DFT results

Calculations on the reaction Si-O + H2 → Si-H + H-O of one molecule with one Si-O bond in borophosphosilicate glass (BPSG) with 3 B and 2 P atoms per 14 Si atoms (Si28B6P4O75 cell) (at one 1.61 Å bond picked as typical, with the attacked Si bonded to 4 O, and the leaving O to 2 Si at an angle of 137° to the bond) with r2SCAN on r2SCAN+rVV10 geometries (remark: not checked against measurements; the glass is a bond-switching model) yield a pre-reaction complex (PRC) formation energy from the free gas molecule and the empty glass host of 0.11 eV.
With PBEsol, we obtain for a 3-atom Ir cluster on monolayer MoSe2 (unreacted with the surface) (remark: the same calculation in r2SCAN+rVV10 missed its lab check; the flat form isn't level) an energy of the heaped or upright form less the flat-lying form of -0.71 eV.
Calculations on Ta segregated at the Σ5 (210)[001] symmetric tilt grain boundary in fcc Ir (one solute atom per 0.83 nm²) with r²SCAN (remark: not checked against measurements; the fracture surfaces are metastable) yield a solute energy at the most stable free-surface site on either side of the fracture, relative to substitutional solution in bulk Ir (negative = segregates) of -0.31 eV.
Calculations on interstitial hydrogen (H_i) in silicon (Si) (charge +1, D3d symmetry, local vibrational mode: the only one, an asymmetric Si-H-Si stretch) with HSE06 at r2SCAN's lattice (remark: rough, as the stretch pulls hard on its neighbours) yield an ω_harm (64-site cell, 1 k-point) of 2164 1/cm.
With ωB97M-V//ωB97X-D3(BJ), we obtain for the gas-phase dissociative ionization e⁻ + PdCp(NH2) → Pd(NH2)⁺ + Cp + 2 e⁻ (remark: not checked against measurements) a thermodynamic threshold energy at 0 K of 9.85 eV.
With ωB97M-V//ωB97X-D3(BJ), we obtain for the gas-phase dissociation MoF5(NHMe)⁺ → MoF4(NHMe) + F⁺ (remark: not checked against measurements; the ion is at best metastable) an E_diss at 0 K of 10.83 eV.
With ωB97X-D3(BJ), we obtain for the gas-phase oxidative addition WCp2 + SiH4 → WH(SiH3)Cp2 a transition-state entropy at 298 K and 1 bar (relative to the separated reactants, triplet path) of -155.7 J/(mol K) and a zero-point contribution to the transition-state enthalpy (relative to the separated reactants, triplet path) of 7.9 kJ/mol.
With CCSD(T)//ωB97X-D3(BJ), we obtain for gaseous AlOCl2 (name: dichlorooxoaluminium) (remark: not checked against measurements) a vertical IE of 12.24 eV, an IE_ad (rearranged cation structure) of 10.26 eV, a vertical electron affinity of 3.19 eV, an adiabatic electron affinity (AEA) of 3.67 eV and an anion vertical detachment energy of 4.16 eV.
Calculations on the gas-phase reaction Nb(NEtMe)5 → NbH(NEtMe)4 + MeN=CHMe with ωB97M-V//PBE0-D3(BJ) (remark: not checked against measurements) yield a reaction enthalpy ΔHr at T = 298 K of 124.1 kJ mol⁻¹, a ΔrG (298 K, 1 bar) of 61 kJ mol⁻¹, a ΔrG (500 K, 1 bar) of 18 kJ mol⁻¹ and a ΔrG (700 K, 1 bar) of -23 kJ mol⁻¹.
Calculations on an arsenic substitutional on aluminum (As_Al) in ordered Sc0.125Al0.875N (space group Cm) (an ordered alloy, on the 2a site with 4 N neighbours at a mean 1.91 Å) with HSE06 (remark: a further charge may be stable) yield a q_max (stable charge states) of 2 e.
With binary-encounter-Bethe (BEB) theory on Hartree-Fock orbitals with an ωB97M-V threshold, we obtain for gaseous HfH3 (name: hafnium trihydride) (remark: not checked against measurements; Hartree-Fock's electronic state may differ from DFT's) a peak value of the total electron ionisation cross-section Q_ion of 6.69 Å² and an electron energy at the ionization cross section maximum of 56 eV.
Calculations on an O atom (of a hydroxyl; neighbours Zn at 2.00 Å (which has 5 O), In at 2.18 Å (6 O), In at 2.25 Å (6 O); H at 1.007 Å; 1.01 Å from the defect) at interstitial H (charge +1; as a hydroxyl; nearest metals Ga at 2.4 Å, In at 2.5 Å, Zn at 2.6 Å, In at 2.6 Å and Zn at 3.0 Å) in amorphous In-Ga-Zn-O (In:Ga:Zn = 2:1:1) with r²SCAN (remark: not checked against measurements; a learned potential made the glass; without the cell's charged background, about 0.2 eV higher per unit of positive charge; with the core hole its sign may differ) yield an O 1s binding energy shift in the initial-state approximation, relative to the O mean in the pristine film of 0.85 eV and a ΔEB(O 1s, initial state) with respect to the same site in the defect-free cell of 0.66 eV.
Calculations on the reaction Ti(Cp)* → Ti* + (Cp)* on Si-terminated C49-TiSi2(021) (axes a < c < b) with harmonic transition-state theory on RPBE//rev-vdW-DF2 (remark: no saddle, and the path may rise further) yield a log10(kf/s⁻¹) at 200 °C of -10.0, a log10(kf/s⁻¹) at 300 °C of -5.9, a log10(kf/s⁻¹) at 400 °C of -3.1 and a log10 of the reverse rate constant in s⁻¹ at 300 °C, per site at unit coverages of 13.1.
Calculations on the gas-phase reaction Ti(OtBu)4 → Ti(OH)(OtBu)3 + Me2C=CH2 with PBE0-D3(BJ) (remark: not checked against measurements) yield a reaction enthalpy ΔHr at T = 298 K of 82.1 kJ mol⁻¹ and a reaction entropy at 298 K and 1 bar of 195 J/(mol K).
Calculations on a Cl atom (in Cl2Ga; bonded to Ga) of reacted GaCl3 (split into Cl2Ga (on Al and Ni) and Cl (on Al and Ni)) on clean NiAl(110) surface (coverage 1.08 per nm²) with r2SCAN+rVV10 (remark: other products may be lower) yield a length of the Cl–Ga bond of 2.14 Å and a z − z(top heavy atom of the adsorbate-free surface) of 3.7 Å.
Calculations on tetrakis(dimethylamido)hafnium adsorbed on a full inhibitor layer of trimethylamine (bound by NMe3 → C3H8N* + ½ H2; 3.2 per nm²), less one molecule per cell, on bare Ru(0001) (1.57 nm² cell) with r2SCAN+rVV10 (remark: not checked against measurements) yield a molecular adsorption energy (negative if bound) of -1.09 eV.
Calculations on H_i in a-In-Ga-Zn-O (In:Ga:Zn = 1:4:1) (174-atom sample no. 2) with r²SCAN (remark: a learned potential made the glass; not checked against measurements; the RPA puts such levels lower in energy) yield an E_CBM − ε(+1/-1) for the lowest-energy site at each q (hydride only at q = -1) of -0.73 eV and a trap depth below EC of the (+1/-1) level, with the energetically preferred site taken for each charge of -0.40 eV.
With r2SCAN+rVV10, we obtain for Sc-substituted wurtzite AlN (45.8% cation-site substitution) (stress-free, one quasi-random Al26Sc22N48 cell, single domain) a stiffness coefficient C11 of 293 GPa, a stiffness coefficient C12 of 158 GPa, a stiffness coefficient C13 of 140 GPa, a stiffness coefficient C33 of 140 GPa and a stiffness coefficient C44 of 108 GPa.
With rev-vdW-DF2, we obtain for CH2CC(a) → CHCC(a) + H(a) on the Al-terminated (100) face of RuAl (remark: this method missed its lab check) a forward activation barrier from the adsorbed reactant of 1.36 eV.
With harmonic transition-state theory on optB88-vdW//rev-vdW-DF2, we obtain for the reaction SiOH* → OH* + Si* on Mo(111) (remark: the same calculation in rev-vdW-DF2 missed its lab check on barriers) a log10(kf/s⁻¹) at 200 °C of 10.8, a log10(kf/s⁻¹) at 300 °C of 11.2, a log10(kf/s⁻¹) at 400 °C of 11.5 and a log10 of the reverse rate constant in s⁻¹ at 300 °C, per site at unit coverages of 6.7.
Calculations on a self-supporting film (orientation (0001), thickness 0.22 nm) of niobium disilicide (NbSi2) (space group P6_222) (1 atomic layer, 300 K, current along [10-10]) with PBEsol on rescaled r2SCAN geometries (remark: not checked against measurements; another spin state competes) yield a ballistic conductance per unit width G/W of 5.62 G₀/nm, an area-normalized ballistic conductance of 1.99 ×10¹⁵ S/m², a Sharvin conductance per unit area relative to the bulk value of 5.71, a σ/σ_bulk in the constant relaxation time approximation with τ = τ_bulk of 8.34 and a relative contribution of the majority spin channel to the total ballistic conductance of 52 %.
Calculations on polar orthorhombic (Pca21) HfO2 with Y on 3.12% of the cation sites and Ta on 3.12% of the cation sites (stress-free, one quasi-random Hf30YTaO64 cell, uniform polarization reversal through the tetragonal structure) with r²SCAN (remark: the same calculation in r2SCAN+rVV10 missed its lab check; real films switch at far lower fields) yield an intrinsic coercive field from max. dE/dP along the path, forward switching of 18.0 MV/cm and an intrinsic switching field from the maximum slope of the energy path, backward of 17.4 MV/cm.
Calculations on the ligand-exchange equilibrium [TaF5(OH)]⁻ + HF ⇌ [TaF6]⁻ + H2O in water with DLPNO-CCSD(T)/CBS//B3LYP-D4 plus ωB97M-V/SMD solvation with no outer waters (remark: not checked against measurements, and ωB97M-V/SMD's mean absolute error on binding constants is 8.1 log units) yield a log K at 25 °C of 7.5.
Calculations on the reaction Hf(NMe2)4 → HfC8H24N4(H)* (in which the surface's O-H bond parts, with what it took from the surface in brackets; Hf(NMe2)4 = tetrakis(dimethylamido)hafnium) at a full inhibitor layer of 1,2,4-triazole (bound by triazole + OH* → C2H2N3* + H2O; 4.2 per nm²) on a-HfO2 (6.7 OH/nm²) (1.19 nm² cell, gas at 10 Pa) with transition-state theory on ωB97M-V//r2SCAN+rVV10 (remark: not checked against measurements; one patch of a glass that a learned potential made; the product can fall back, so it assumes a further step that takes 1 s; with estimated vibrations) yield a lg(r_net / s⁻¹) per site, competing pathways excluded, T = 150 °C of 3.8, a lg(r_net / s⁻¹) per site, competing pathways excluded, T = 250 °C of -0.6 and a lg(r_net / s⁻¹) per site, competing pathways excluded, T = 350 °C of -3.9.